First-principles data

When the reaction O-H* + Si(NCO)4 → O-Si(NCO)3* + HNCO on amorphous SiO2 film surface with an areal OH density of 4.1/nm² (1.45 nm² slab cell, gas phase at 10 Pa) is calculated with transition-state theory on HSE06-D3(BJ)//r2SCAN+rVV10 (remark: r2SCAN+rVV10 missed its lab check on sticking probabilities; one patch of a glass that a learned potential made; the adsorbed and transition states count from slightly different forms of the surface; the slab has a lower form), the Arrhenius activation energy E_a with the adsorbed state as initial state, T = 250 °C is 1.28 eV and the base-10 logarithm of the unimolecular rate constant from the adsorbed state in s⁻¹ at 250 °C is -0.3.
When the reaction N-H* + SiMe3(OMe) → N-SiMe3* + MeOH (SiMe3(OMe) = methoxytrimethylsilane) on amorphous Si3N4 surface with 4.3 NH2 nm⁻² and 4.3 NH nm⁻² (1.16 nm² slab cell, gas phase at 10 Pa) is calculated with transition-state theory on ωB97M-V//r2SCAN+rVV10 (remark: r2SCAN+rVV10 missed its lab check on sticking probabilities; a higher saddle may lie on the way; its edge-sharing tetrahedra may be unusually reactive; one patch of a glass that a learned potential made; the slab has a lower form), the Arrhenius activation energy E_a with the adsorbed state as initial state, T = 250 °C is 1.47 eV, the base-10 logarithm of the unimolecular rate constant from the adsorbed state in s⁻¹ at 250 °C is -3.8, the log10 of the reverse rate constant in s⁻¹ at 250 °C is 2.6 and the log10 of the reaction probability at 250 °C is -14.6.
We ran transition-state theory on optB88-vdW//r2SCAN+rVV10 on the reaction RuCp2 → C10H9Ru* + H* (by C-H scission; RuCp2 = bis(cyclopentadienyl)ruthenium) at a full inhibitor layer of acetic acid (bound by AcOH → C2H3O2* + ½ H2; 7.6 per nm²), less one molecule per cell, on clean Ru(0001) (1.57 nm² slab cell, gas phase at 10 Pa) (remark: not checked against measurements; with estimated vibrations) and found that its Arrhenius activation energy E_a with the adsorbed state as initial state, T = 250 °C is 2.83 eV, its base-10 logarithm of the unimolecular rate constant from the adsorbed state in s⁻¹ at 250 °C is -15.2, its log10 of the reverse rate constant in s⁻¹ at 250 °C is 11.8 and its log10 of the reaction probability at 250 °C is -26.8.
When the reaction MoOF4 → MoF4* + O* at a full inhibitor layer of acetic acid (bound by AcOH → C2H3O2* + ½ H2; 7.4 per nm²), less one molecule per cell, on clean W(110) (1.48 nm² slab cell, gas phase at 10 Pa) is calculated with transition-state theory on optB88-vdW//r2SCAN+rVV10 (remark: not checked against measurements; the inhibitors move aside, over an unknown barrier; with estimated vibrations), the Arrhenius activation energy E_a with the adsorbed state as initial state, T = 400 °C is 0.08 eV, the base-10 logarithm of the unimolecular rate constant from the adsorbed state in s⁻¹ at 400 °C is 12.7, the log10 of the reverse rate constant in s⁻¹ at 400 °C is 9.7 and the log10 of the one-way (forward) rate per site in s⁻¹ at 400 °C, with no reverse reaction is 4.2.
We ran transition-state theory on rev-vdW-DF2//r2SCAN+rVV10 on the reaction [C2H3O2]* + Ru(tmm)(CO)3 → [C2H3O2]Ru(tmm)(CO)2* + CO (Ru(tmm)(CO)3 = tricarbonyl(trimethylenemethane)ruthenium) at a full inhibitor layer of acetic acid (bound by AcOH + OH* → C2H3O2* + H2O; 5.6 per nm²), less one molecule per cell, on Cu2O(100) with 5.6 bridging OH/nm² (model of native copper oxide) (1.43 nm² slab cell, gas phase at 10 Pa) (remark: not checked against measurements; an unconfirmed saddle; with estimated vibrations) and found that its Arrhenius activation energy E_a with the adsorbed state as initial state, T = 250 °C is 2.06 eV, its base-10 logarithm of the unimolecular rate constant from the adsorbed state in s⁻¹ at 250 °C is -7.5, its log10 of the reverse rate constant in s⁻¹ at 250 °C is 7.5 and its log10 of the reaction probability at 250 °C is -20.7.
We ran transition-state theory on HSE06-D3(BJ)//r2SCAN+rVV10 on the reaction O-H* + MoCl5 → O-MoCl4* + HCl at a full inhibitor layer of trichloro(propyl)silane (bound by Si(nPr)Cl3 + H* → SiC3H7Cl2* + HCl; 2.7 per nm²) on amorphous Al2O3 with 7.2 OH per nm² (1.11 nm² cell, gas at 10 Pa) (remark: not checked against measurements; one patch of a glass that a learned potential made; the slab has a lower form; with estimated vibrations) and found that its Arrhenius activation energy E_a with the adsorbed state as initial state, T = 400 °C is 1.28 eV, its base-10 logarithm of the unimolecular rate constant from the adsorbed state in s⁻¹ at 400 °C is 2.3, its log10 of the reverse rate constant in s⁻¹ at 400 °C is 10.5 and its log10 of the reaction probability at 400 °C is -7.6.
When the reaction [CH3O]* + Ru(EtCp)(dmpd) → dmpd* + [CH3O]Ru(EtCp) (Ru(EtCp)(dmpd) = (2,4-dimethylpentadienyl)(ethylcyclopentadienyl)ruthenium) at a full inhibitor layer of trimethoxy(propyl)silane (bound by Si(nPr)(OMe)3 → SiC5H13O2* + CH3O*; 1.7 per nm²), less one molecule per cell, on bare TiN(100) (1.78 nm² cell, gas at 10 Pa) is calculated with transition-state theory on optB88-vdW//r2SCAN+rVV10 (remark: not checked against measurements; from a constrained structure, not a true saddle; its electronic state is in doubt; with estimated vibrations), the Arrhenius activation energy E_a with the adsorbed state as initial state, T = 250 °C is 2.23 eV, the base-10 logarithm of the unimolecular rate constant from the adsorbed state in s⁻¹ at 250 °C is -7.9 and the log10 of the reaction probability at 250 °C is -19.1.
We ran transition-state theory on ωB97M-V//r2SCAN+rVV10 on the reaction [C2H5O]* + Hf(OtBu)4 → OtBu* + [C2H5O]Hf(OtBu)3 (Hf(OtBu)4 = tetrakis(tert-butoxo)hafnium) at a full inhibitor layer of ethanol (bound by EtOH + OH* → C2H5O* + H2O; 5.9 per nm²) on amorphous HfO2 with 6.7 OH per nm² (1.19 nm² cell, gas at 10 Pa) (remark: not checked against measurements; crowded by its periodic images; from a constrained structure, not a true saddle; one patch of a glass that a learned potential made; the constraint may raise the top; with estimated vibrations) and found that its Arrhenius activation energy E_a with the adsorbed state as initial state, T = 250 °C is 2.70 eV and its base-10 logarithm of the unimolecular rate constant from the adsorbed state in s⁻¹ at 250 °C is -17.3.
When the reaction Et2S → C4H9S* + H* (by C-H scission; Et2S = diethyl sulfide) on clean Cu(111) (0.88 nm² slab cell, gas phase at 10 Pa) is calculated with transition-state theory on optB88-vdW//r2SCAN+rVV10 (remark: r2SCAN+rVV10 missed its lab check on sticking probabilities), the Arrhenius activation energy E_a with the adsorbed state as initial state, T = 250 °C is 1.37 eV, the base-10 logarithm of the unimolecular rate constant from the adsorbed state in s⁻¹ at 250 °C is -0.3, the log10 of the reverse rate constant in s⁻¹ at 250 °C is 6.4 and the log10 of the reaction probability at 250 °C is -8.4.